Computed values

[DD-RSH-CAM] SrYScTe4 (#10), biaxial ε∥ = +2.4%, (001) plane: calculated smallest direct gap = 1.668 eV